Compound & Space group & Theory & Result \\
\hline
Mg$_{2}$Ti$_{3}$O$_{8}$ & P6$_{3}$mc & r2SCAN & mean atomic volume 10.9 A^3/atom \\
La2VO5 & P212121 & r2SCAN+U & E$_{f}$ -3.35 eV per atom \\